First-principles data

| Formula | Symmetry | Functional | Remark | Total magnetic moment per atom [Bohr magnetons per atom] |
|---|---|---|---|---|
| CrNiC | P21/m | DFT-r2SCAN | - | 0.0 |
| monoclinic Gd2MoO5 | P2/m, No. 10 | DFT-r2SCAN | the magnetic order is undecided | 0.0 |